{"compound": "c-Si", "system": "tantalum on a lattice site (TaSi), charge 0, spin 1/2, about D2d symmetry, nucleus: Si with 4 Si at 2.35 to 2.36 Å, 3.88 Å from the atom with the most spin, mean of 4 alike", "method": "r2SCAN on HSE06 geometries", "Voronoi atomic spin population ρ [electrons]": 0.001}
{"compound": "4H-SiC", "space_group": "P63mc", "system": "O on C's site next to a vacancy of C, 4H polytype, charge +1, spin 1/2, on the hexagonal site of C and the quasi-cubic site of C, about Cs symmetry, nucleus: Si with 4 C at 1.88 to 1.93 Å, 3.12 Å from the atom with the most spin, mean of 2 alike", "method": "PBEsol on HSE06 geometries", "Voronoi atomic spin population ρ [electrons]": 0.006}